First-principles data

DFT (r2SCAN) gives ZrGeSi (Cmcm) a zirconium 4d density of states at the Fermi energy per eV per zirconium atom of 0.34, a germanium 4s density of states at the Fermi energy per eV per germanium atom of 0.052, a germanium 4p density of states at the Fermi energy per eV per germanium atom of 0.11 and a silicon 3p density of states at the Fermi energy per eV per silicon atom of 0.072.